Relaxed structures from a DFT study of an O vacancy near the interface of amorphous ZrO2 on amorphous Al2O3

They can include metastable forms and reference structures, such as a clean host or a free molecule. Learned potentials proposed many of the starting structures, and made any amorphous part.

A reaction's end (Al52H2O157Zr40, charge +2), relaxed in r2SCAN:
251
Lattice="11 0 0 0 11 0 0 0 23.5601" pbc="T T T"
Al 3.3 7.105 0.05
O 0.745 4.476 0.102
Zr 0.053 6.523 0.103
Zr 1.164 9.444 0.342
Zr 4.65 2.236 0.386
O 2.378 0.127 0.532
O 9.658 3.073 0.491
O 3.731 5.386 0.535
O 7.122 7.271 0.463
Zr 8.169 1.797 0.781
Zr 4.545 9.956 0.991
O 10.123 8.2 1.095
Zr 8.112 8.872 1.15
O 1.663 7.54 1.206
O 4.435 7.731 1.371
O 7.52 4.981 1.476
O 8.626 10.94 1.464
O 0.895 1.873 1.619
Zr 5.427 5.741 1.796
O 6.342 9.781 1.793
O 5.074 3.659 1.936
O 4.405 1.069 1.974
Zr 0.076 3.731 2.133
O 10.345 5.774 2.075
O 0.831 9.796 2.347
O 7.073 1.697 2.587
Zr 2.138 0.546 2.708
O 3.421 9.853 2.675
Zr 10.919 7.872 3.011
O 1.659 4.144 3.162
Zr 3.231 7.889 3.242
O 8.55 9.019 3.222
Zr 8.389 5.317 3.253
O 6.812 6.703 3.304
O 4.151 6.084 3.391
Zr 7.478 10.847 3.383
Zr 5.229 2.399 3.543
O 9.546 3.515 3.521
O 1.587 6.881 3.697
O 3.339 1.558 4.087
O 7.041 4.002 4.198
O 9.499 6.887 4.281
O 1.038 0.74 4.466
O 9.034 0.552 4.575
O 4.432 3.903 4.608
Zr 2.651 5.06 4.604
O 6.284 9.675 4.586
Zr 7.523 7.956 4.847
O 0.221 8.827 4.842
O 6.515 1.526 5.107
Zr 8.424 2.544 5.08
O 3.637 8.353 5.158
Zr 10.658 10.618 5.476
O 1.971 3.427 5.832
O 7.441 6.108 5.835
Zr 2.486 1.427 5.921
Zr 5.812 4.768 5.879
O 9.004 8.93 6.02
O 1.351 5.982 6.064
O 4.283 0.437 6.236
Zr 10.532 7.237 6.211
O 10.112 2.404 6.321
O 9.931 5.254 6.322
Zr 4.854 9.471 6.252
O 3.982 5.823 6.405
O 7.517 3.499 6.697
O 6.587 8.45 6.733
O 1.433 10.886 6.79
O 4.796 3.201 7.023
Zr 0.52 4.162 7.059
Zr 5.925 1.5 7.282
O 7.975 0.885 7.504
O 0.95 8.127 7.452
O 10.068 10.573 7.542
Zr 2.724 6.91 7.569
Zr 7.933 9.778 7.627
Zr 8.266 5.288 7.666
O 6.244 5.33 7.963
O 9.324 7.151 8.016
O 3.691 8.815 7.985
O 5.896 10.51 7.989
O 1.022 2.38 8.112
Zr 9.823 1.667 8.245
O 9.787 3.958 8.503
O 1.417 5.46 8.478
Zr 0.844 9.878 8.491
O 3.712 1.068 8.766
Zr 4.848 4.157 8.825
O 6.057 2.409 9.145
O 3.929 6.078 9.278
Zr 4.295 10.197 9.527
O 0.019 0.593 9.646
O 8.382 9.384 9.556
O 3.086 3.658 9.744
Zr 2.105 1.789 9.782
O 8.185 5.62 9.879
O 2.193 10.445 9.928
Zr 9.457 7.55 10.055
O 5.778 8.62 10.127
O 0.029 8.75 10.08
O 9.145 2.159 10.156
O 2.226 7.476 10.256
Zr 2.038 5.391 10.412
Zr 9.673 4.093 10.549
O 0.788 3.695 10.647
O 5.774 0.131 10.71
O 5.606 4.22 10.785
Zr 4.389 7.314 10.91
O 10.676 6.062 11.048
Zr 5.563 2.107 11.144
Al 6.942 5.243 11.169
Zr 7.162 9.737 11.2
O 3.684 9.144 11.444
Zr 10.175 0.852 11.546
O 3.658 1.682 11.458
Zr 1.58 9 11.595
O 1.207 1.484 11.845
O 8.439 7.931 11.784
O 8.18 0.407 11.973
O 8.097 4.245 11.98
O 6.19 6.575 12.022
O 3.315 6.003 12.093
O 10.911 10.11 12.315
Al 0.988 3.233 12.392
O 10.204 3.076 12.48
Al 10.957 6.245 12.846
Al 2.742 1.208 12.933
O 6.395 2.144 12.989
O 1.19 7.5 13.013
O 1.067 4.882 13.107
Al 7.281 7.466 13.089
O 6.713 9.186 13.159
O 2.088 10.461 13.39
Al 9.035 4.135 13.471
Al 8.026 1.328 13.561
O 2.261 2.844 13.611
O 9.446 5.85 13.637
Al 2.799 6.546 13.743
O 4.222 0.603 13.846
O 9.825 0.812 13.809
Al 0.308 10.675 14.079
O 3.547 8.165 14.155
Al 3.545 9.978 14.438
Al 5.555 1.536 14.453
O 8.576 2.801 14.496
H 6.836 4.659 14.46
O 4.491 5.862 14.587
O 6.983 0.485 14.76
Al 1.615 4.07 14.857
O 6.819 7.293 14.853
Al 6.784 9.741 14.862
O 0.821 1.162 15.127
Al 10.22 2.097 15.118
Al 4.883 7.532 15.207
O 10.819 3.855 15.342
Al 5.455 4.637 15.331
H 7.726 5.021 15.312
O 2.051 5.805 15.254
O 10.758 9.633 15.384
O 5.193 2.88 15.543
O 5.155 9.451 15.491
O 8.172 9.2 15.81
O 2.992 10.717 15.955
O 8.316 5.325 16.09
Al 8.17 7.374 16.146
O 2.363 3.148 16.201
Al 2.172 1.281 16.253
O 9.949 7.088 16.338
O 9.571 1.201 16.491
Al 10.223 5.191 16.536
Al 9.29 10.399 16.56
Al 0.051 8.446 16.667
O 4.337 7.323 16.876
Al 2.252 6.229 16.996
O 5.846 4.879 17.113
O 5.232 0.763 17.23
Al 4.33 10.289 17.166
Al 5.46 2.428 17.311
O 1.618 7.9 17.318
O 0.684 5.478 17.483
O 7.206 2.823 17.565
Al 7.616 4.612 17.608
O 7.335 7.227 17.721
Al 8.463 1.622 17.769
O 10.329 9.665 17.809
O 8.004 10.933 17.843
O 2.473 1.5 17.952
Al 2.52 3.343 17.982
O 9.528 4.34 18.034
Al 5.594 7.649 18.05
O 3.16 5.162 18.096
O 5.542 9.381 18.241
O 2.983 10.046 18.396
O 4.371 3.141 18.59
Al 4.866 4.976 18.654
Al 2.136 8.63 18.86
Al 6.94 10.159 18.976
O 1.125 3.519 19.102
Al 0.135 5.042 19.184
O 9.124 2.031 19.32
O 7.63 5.109 19.309
O 5.319 6.574 19.391
Al 10.684 10.347 19.414
Al 2.665 0.469 19.463
Al 8.012 6.937 19.5
O 9.751 6.809 19.623
O 0.836 0.605 19.736
Al 8.823 3.804 19.788
O 7.666 8.778 19.802
O 0.685 8.961 19.819
O 1.136 6.224 20.117
O 3.064 7.896 20.137
O 6.698 0.404 20.277
Al 0.965 2.286 20.364
O 5.346 4.4 20.431
O 2.72 1.976 20.47
Al 3.963 3.177 20.567
Al 0.013 7.526 20.574
O 9.431 10.739 20.561
Al 8.265 1.248 20.725
O 10.27 4.219 20.706
O 3.751 10.609 20.76
Al 2.697 6.288 20.966
O 7.844 3.02 21.067
Al 5.699 6.045 21.182
O 2.982 4.508 21.306
O 7.294 6.879 21.265
Al 5.278 0.261 21.438
Al 3.969 8.848 21.368
Al 7.248 8.625 21.525
O 5.056 2.196 21.579
O 5.662 9.331 21.727
Al 6.368 3.437 21.83
O 4.319 6.931 21.926
O 0.43 2.378 22.07
O 0.038 8.053 22.273
Al 9.539 10.583 22.314
O 8.482 0.972 22.485
Al 10.354 3.826 22.525
O 6.308 5.036 22.617
O 1.953 6.333 22.614
O 8.415 9.273 22.671
O 9.424 5.477 22.885
O 3.125 8.898 23.022
O 0.083 10.929 23.046
Al 2.495 4.521 23.076
O 5.16 0.342 23.215
Al 1.288 1.494 23.438
O 2.767 2.75 23.396
Al 7.743 5.749 23.383
O 6.599 2.671 23.474

A reaction's end (Al52H2O157Zr40, charge +2), relaxed in r2SCAN:
251
Lattice="11 0 0 0 11 0 0 0 23.5601" pbc="T T T"
O 0.754 4.472 0.097
Zr 0.056 6.522 0.086
Al 3.302 7.102 0.052
Zr 4.666 2.234 0.394
O 7.144 7.274 0.438
Zr 1.175 9.442 0.35
O 2.389 0.125 0.534
O 9.672 3.061 0.485
O 3.737 5.383 0.534
Zr 8.184 1.788 0.779
Zr 4.559 9.953 0.991
O 10.146 8.205 1.082
Zr 8.128 8.87 1.146
O 1.677 7.532 1.194
O 4.446 7.726 1.37
O 7.521 4.981 1.472
O 8.645 10.935 1.46
O 0.909 1.875 1.619
Zr 5.427 5.737 1.805
O 6.359 9.777 1.787
O 5.083 3.657 1.944
O 4.419 1.066 1.976
Zr 0.085 3.733 2.134
O 10.346 5.776 2.068
O 0.846 9.79 2.351
O 7.082 1.69 2.583
Zr 2.152 0.548 2.712
O 3.431 9.851 2.667
Zr 10.917 7.863 3.012
O 1.664 4.146 3.167
Zr 3.233 7.889 3.239
O 8.569 9.009 3.218
Zr 8.391 5.311 3.251
O 6.819 6.701 3.303
O 4.151 6.08 3.392
Zr 7.497 10.843 3.384
O 9.552 3.513 3.517
Zr 5.245 2.398 3.557
O 1.589 6.88 3.695
O 3.353 1.557 4.09
O 7.05 4.003 4.211
O 9.502 6.875 4.286
O 1.05 0.745 4.464
O 9.047 0.553 4.577
O 4.441 3.899 4.626
Zr 2.658 5.059 4.613
O 6.304 9.675 4.583
O 0.225 8.82 4.839
Zr 7.531 7.95 4.854
O 6.529 1.528 5.111
Zr 8.431 2.546 5.09
O 3.651 8.373 5.14
Zr 10.674 10.617 5.469
O 1.98 3.426 5.838
Zr 2.502 1.428 5.929
Zr 5.807 4.771 5.91
O 7.435 6.108 5.856
O 9.014 8.922 6.023
O 1.358 5.981 6.069
O 4.301 0.443 6.237
Zr 10.54 7.231 6.215
O 10.118 2.412 6.331
O 9.936 5.249 6.33
Zr 4.862 9.476 6.253
O 3.992 5.846 6.396
O 7.524 3.492 6.714
O 6.594 8.457 6.732
O 1.451 10.877 6.778
O 4.803 3.206 7.06
Zr 0.527 4.161 7.068
Zr 5.934 1.504 7.312
O 7.984 0.893 7.517
O 0.956 8.129 7.454
O 10.079 10.587 7.528
Zr 2.734 6.909 7.587
Zr 7.944 9.787 7.622
Zr 8.274 5.275 7.682
O 6.252 5.313 7.996
O 9.324 7.14 8.017
O 3.708 8.812 7.983
O 5.905 10.511 7.998
O 1.032 2.373 8.113
Zr 9.827 1.683 8.258
O 9.804 3.962 8.523
O 1.437 5.456 8.48
Zr 0.843 9.892 8.481
O 3.705 1.066 8.751
Zr 4.881 4.12 8.886
O 6.061 2.376 9.191
O 3.954 6.061 9.294
O 8.402 9.398 9.544
Zr 4.304 10.205 9.528
O 0.009 0.597 9.653
Zr 2.116 1.794 9.785
O 3.093 3.659 9.771
O 8.197 5.597 9.906
O 2.195 10.452 9.922
Zr 9.475 7.553 10.042
O 5.802 8.619 10.127
O 0.044 8.754 10.066
O 9.147 2.18 10.176
O 2.249 7.483 10.233
Zr 2.05 5.401 10.417
O 0.789 3.707 10.64
Zr 9.678 4.101 10.588
O 5.765 0.116 10.726
O 5.648 4.177 10.848
Zr 4.414 7.317 10.904
O 10.699 6.082 11.032
Al 6.974 5.222 11.209
Zr 7.183 9.746 11.192
Zr 5.606 2.075 11.252
O 3.697 9.148 11.433
O 3.685 1.669 11.468
Zr 10.167 0.879 11.563
Zr 1.59 9.023 11.568
O 1.222 1.499 11.841
O 8.466 7.943 11.759
O 8.144 0.465 11.962
O 6.217 6.568 12.028
O 8.134 4.276 12.083
O 3.332 6.014 12.087
O 10.902 10.119 12.292
Al 1.012 3.251 12.378
O 10.238 3.092 12.507
Al 10.971 6.287 12.823
Al 2.755 1.226 12.942
O 1.211 7.527 13
O 6.325 2.106 13.132
O 1.082 4.917 13.082
Al 7.333 7.463 13.074
O 6.753 9.179 13.14
O 2.085 10.459 13.347
Al 7.981 1.347 13.581
O 2.277 2.875 13.597
Al 9.15 4.175 13.579
O 9.466 5.928 13.623
Al 2.777 6.562 13.717
O 9.816 0.811 13.792
O 4.185 0.613 13.912
H 6.636 4.533 14.128
O 3.546 8.16 14.136
Al 0.307 10.673 14.052
Al 3.516 9.963 14.404
O 8.57 2.804 14.503
O 4.518 5.886 14.551
Al 5.525 1.415 14.715
H 7.063 4.834 14.692
O 7.05 0.426 14.794
Al 1.607 4.069 14.843
O 6.817 7.28 14.82
Al 6.833 9.687 14.854
O 0.836 1.168 15.084
Al 10.217 2.082 15.093
O 2.085 5.789 15.244
Al 4.907 7.563 15.174
O 10.786 3.875 15.259
O 5.167 9.453 15.442
O 10.772 9.643 15.367
O 5.215 2.986 15.535
Al 5.284 4.706 15.486
O 8.202 9.135 15.806
O 2.914 10.621 15.941
O 8.35 5.337 16.085
Al 8.199 7.254 16.121
Al 2.174 1.24 16.23
O 2.343 3.126 16.188
O 10.003 7.098 16.323
O 9.606 1.187 16.482
Al 10.165 5.207 16.526
Al 9.285 10.379 16.529
O 5.172 0.835 16.736
Al 0.07 8.459 16.651
O 4.407 7.349 16.853
Al 2.209 6.2 16.992
O 5.862 4.91 17.142
Al 4.34 10.28 17.07
Al 5.474 2.446 17.276
O 1.637 7.886 17.311
O 7.211 2.8 17.543
Al 7.664 4.604 17.535
O 0.671 5.434 17.454
O 7.355 7.261 17.718
Al 8.498 1.625 17.75
O 10.337 9.676 17.792
O 7.994 10.946 17.811
O 2.537 1.468 17.925
Al 2.545 3.315 17.963
O 9.569 4.267 18.045
O 3.194 5.141 18.044
Al 5.637 7.701 18.04
O 5.586 9.467 18.182
O 3.046 10.037 18.384
O 4.407 3.112 18.57
Al 4.893 4.998 18.671
Al 2.169 8.629 18.841
Al 7.004 10.143 18.984
O 1.163 3.497 19.089
Al 0.141 5.004 19.16
O 9.132 2.01 19.316
O 7.642 5.093 19.255
O 5.336 6.612 19.384
Al 10.701 10.341 19.398
Al 2.684 0.451 19.458
Al 8.022 6.915 19.471
O 9.762 6.785 19.601
O 0.858 0.598 19.715
Al 8.831 3.794 19.762
O 7.682 8.761 19.809
O 0.705 8.951 19.79
O 1.152 6.202 20.084
O 3.07 7.892 20.137
O 6.705 0.405 20.255
Al 0.983 2.277 20.36
O 5.34 4.415 20.415
O 2.741 1.965 20.453
Al 0.027 7.509 20.54
O 9.444 10.728 20.546
Al 3.972 3.175 20.572
Al 8.274 1.248 20.717
O 10.287 4.189 20.695
O 3.765 10.6 20.76
O 7.847 3.019 21.047
Al 2.698 6.282 20.962
Al 5.707 6.052 21.179
O 7.313 6.857 21.25
O 2.987 4.5 21.304
Al 5.294 0.25 21.436
Al 3.981 8.838 21.371
Al 7.264 8.599 21.533
O 5.074 2.197 21.57
O 5.679 9.321 21.717
Al 6.384 3.431 21.831
O 4.326 6.929 21.926
O 0.452 2.367 22.066
O 0.036 8.03 22.242
Al 9.553 10.576 22.3
O 8.496 0.968 22.473
Al 10.368 3.815 22.518
O 6.312 5.03 22.607
O 1.959 6.328 22.605
O 8.428 9.271 22.665
O 9.431 5.46 22.877
O 3.138 8.896 23.023
O 0.095 10.918 23.037
Al 2.504 4.516 23.077
O 5.171 0.34 23.211
Al 1.303 1.49 23.44
O 2.784 2.745 23.394
Al 7.751 5.739 23.377
O 6.614 2.667 23.472

A reaction's end (Al52H2O157Zr40, charge +2), relaxed in r2SCAN:
251
Lattice="11 0 0 0 11 0 0 0 23.5601" pbc="T T T"
O 6.561 2.674 0.058
O 0.715 4.51 0.13
Al 7.826 5.694 0.141
Al 3.271 7.142 0.095
Zr 0.05 6.565 0.167
Zr 4.591 2.206 0.431
Zr 1.119 9.479 0.398
O 9.606 3.095 0.515
O 3.725 5.402 0.53
O 2.306 0.166 0.599
O 7.14 7.236 0.618
Zr 8.152 1.762 0.873
O 10.121 8.314 1.032
Zr 8.057 8.938 1.051
Zr 4.497 9.957 1.086
O 1.69 7.541 1.266
O 4.385 7.766 1.419
O 8.655 10.928 1.452
O 0.841 1.949 1.672
O 7.465 4.926 1.702
O 6.341 9.835 1.769
Zr 5.35 5.756 1.877
O 4.357 1.035 2.016
O 4.978 3.645 2.015
O 10.223 5.886 2.118
Zr 10.996 3.814 2.162
O 0.77 9.797 2.406
O 6.988 1.586 2.644
O 3.329 9.847 2.749
Zr 2.086 0.592 2.772
Zr 10.602 8.056 3.05
O 1.615 4.321 3.067
O 8.496 8.901 3.113
Zr 2.947 7.908 3.267
O 3.909 6.12 3.352
O 6.607 6.658 3.421
Zr 8.288 5.312 3.488
Zr 7.436 10.741 3.508
Zr 5.195 2.357 3.588
O 9.505 3.593 3.602
O 1.203 7.075 3.94
O 3.295 1.598 4.116
O 9.104 0.742 4.177
O 6.935 3.879 4.256
O 9.375 6.951 4.419
O 6.01 9.506 4.439
O 0.992 0.745 4.479
Zr 2.676 4.958 4.599
O 4.41 3.882 4.706
Zr 7.428 7.915 4.868
Zr 8.352 2.473 5.031
O 10.862 8.971 4.967
O 6.499 1.387 5.177
O 3.396 8.314 5.207
Zr 10.409 10.845 5.5
O 1.801 3.379 5.649
O 8.391 9.73 5.593
O 7.519 5.941 5.715
Zr 2.359 1.402 5.978
Zr 5.817 4.716 5.996
Zr 10.922 7.141 6.018
O 1.596 5.896 6.142
Zr 4.765 9.417 6.128
O 4.172 0.383 6.241
O 10.036 1.962 6.29
O 10.175 5.195 6.312
O 4.157 5.877 6.438
O 7.713 3.434 6.742
O 6.498 8.28 6.662
O 1.317 10.858 6.782
O 4.845 3.222 7.199
Zr 0.722 4.125 7.195
Zr 5.753 1.383 7.405
O 1.083 8.074 7.438
Zr 8.464 5.244 7.543
O 9.912 10.44 7.539
Zr 2.885 6.895 7.621
Zr 7.814 9.67 7.557
O 7.776 0.789 7.664
O 9.306 7.374 7.665
O 1.533 2.326 7.923
O 5.817 10.329 7.919
O 6.397 5.271 7.993
O 3.758 8.718 7.98
Zr 9.527 1.615 8.248
O 9.987 3.75 8.427
Zr 0.709 9.863 8.409
O 1.544 5.467 8.53
O 3.911 0.958 8.783
Zr 5.08 4.177 9.04
O 6.118 2.358 9.248
O 10.928 0.711 9.534
O 4.068 6.053 9.452
O 8.398 9.363 9.519
Zr 4.297 10.05 9.507
O 8.561 5.591 9.584
Zr 2.273 1.773 9.737
O 3.196 3.644 9.808
O 2.161 10.406 9.821
Zr 9.438 7.483 9.862
O 0.045 8.719 10.029
O 8.903 2.208 10.135
O 5.807 8.473 10.202
O 2.286 7.43 10.368
Zr 2.107 5.354 10.464
O 0.784 3.734 10.582
Zr 9.63 4.08 10.559
O 5.815 10.945 10.63
O 10.643 6.097 11.021
O 5.656 4.026 11.063
Zr 4.451 7.285 11.092
Zr 5.754 1.858 11.186
Zr 7.261 9.632 11.181
O 3.8 1.565 11.417
Zr 10.111 0.888 11.464
Zr 1.556 9.07 11.481
O 3.69 9.153 11.467
O 8.421 7.854 11.582
O 1.31 1.433 11.694
O 8.045 0.503 11.961
O 8.312 4.463 12.18
Al 6.613 4.83 12.213
O 10.199 2.737 12.292
Al 0.897 3.172 12.276
O 3.242 5.939 12.255
O 6.157 6.527 12.298
O 10.895 10.155 12.285
Al 2.76 1.231 12.845
Al 10.714 6.337 12.774
O 1.011 7.561 12.999
O 6.387 2.301 13.119
O 0.696 4.858 13.11
Al 7.56 7.385 13.118
O 6.977 9.129 13.191
O 2.243 2.944 13.418
O 2.123 10.43 13.367
Al 8.027 1.382 13.592
Al 2.477 6.744 13.634
O 9.114 6.364 13.67
O 4.215 0.684 13.86
O 9.729 0.723 13.892
H 6.748 4.703 13.924
Al 0.288 10.659 14.033
Al 8.502 4.584 14.091
O 3.584 8.079 14.13
H 5.475 5.278 14.31
Al 3.592 9.993 14.399
Al 5.534 1.618 14.524
O 8.614 2.855 14.489
Al 1.511 4.123 14.662
O 6.931 0.502 14.79
O 4.696 5.55 14.837
O 6.779 7.272 14.9
Al 6.848 9.716 14.858
O 0.869 1.169 14.989
Al 10.221 2.11 15.053
O 2.087 5.837 15.127
Al 4.949 7.467 15.165
O 10.819 3.873 15.374
O 5.17 9.421 15.436
O 10.828 9.616 15.39
O 8.228 9.149 15.82
O 5.06 2.706 15.89
O 8.451 5.216 15.885
O 2.288 3.151 15.96
O 3.109 10.765 15.953
Al 2.223 1.312 16.135
Al 8.208 7.275 16.086
Al 4.58 4.444 16.253
O 10.018 7.048 16.415
O 9.731 1.208 16.517
Al 9.341 10.395 16.533
Al 10.294 5.19 16.56
Al 0.076 8.45 16.695
O 4.227 7.188 16.786
Al 2.377 6.267 16.881
O 5.961 4.904 17.234
Al 4.329 10.177 17.198
O 7.321 2.751 17.428
Al 7.735 4.549 17.393
O 1.635 7.863 17.353
O 3.334 4.838 17.491
O 0.866 5.335 17.458
Al 5.608 2.191 17.571
O 5.394 0.5 17.747
Al 2.111 3.494 17.729
O 7.364 7.103 17.691
Al 8.587 1.605 17.759
O 2.562 1.683 17.843
O 10.366 9.68 17.817
O 8.032 10.953 17.773
Al 5.537 7.391 18.001
O 9.572 4.437 18.065
O 5.481 9.127 18.154
O 2.921 10.085 18.36
Al 6.737 10.282 18.781
O 4.863 3.126 18.876
Al 2.124 8.652 18.895
Al 5.688 4.751 19.041
O 1.032 3.535 19.134
O 7.508 4.915 19.2
Al 0.075 5.088 19.235
O 9.094 2.071 19.348
Al 2.712 0.556 19.39
O 5.262 6.437 19.428
Al 8.032 7.114 19.418
Al 10.704 10.39 19.423
O 9.752 6.817 19.606
O 7.655 8.922 19.639
O 0.881 0.659 19.659
Al 8.783 3.798 19.838
O 0.675 8.986 19.847
O 1.166 6.258 20.081
O 3.083 7.929 20.154
O 6.679 0.424 20.264
O 2.769 2.037 20.416
Al 1.017 2.295 20.398
Al 4.04 3.209 20.6
Al 0.018 7.538 20.594
O 9.475 10.819 20.583
O 10.202 4.318 20.746
O 3.749 10.656 20.715
Al 8.227 1.258 20.753
O 5.448 4.455 20.796
Al 2.728 6.318 20.993
O 7.268 6.993 21.105
O 7.846 3.037 21.158
O 2.989 4.535 21.292
Al 5.745 6.131 21.411
Al 7.241 8.756 21.351
Al 3.946 8.915 21.398
Al 5.261 0.303 21.456
O 5.072 2.213 21.682
O 5.651 9.373 21.685
Al 6.415 3.477 22.026
O 4.313 6.995 21.996
O 0.413 2.419 22.073
O 0.038 8.044 22.282
Al 9.519 10.624 22.333
O 8.411 0.971 22.526
Al 10.317 3.865 22.559
O 1.941 6.351 22.624
O 8.394 9.279 22.571
O 6.443 5.123 22.802
O 9.418 5.51 22.974
O 3.082 8.944 23.046
Al 2.477 4.545 23.085
O 0.06 10.968 23.068
O 5.054 0.31 23.237
O 2.727 2.769 23.408
Al 1.236 1.54 23.498
